- NiZr2P [P21/m, monoclinic]: r2SCAN elastic stiffness constant C46 6.6 GPa
- TaNSe [R-3m, rhombohedral]: r2SCAN+rVV10 electron band mass 1.40 mₑ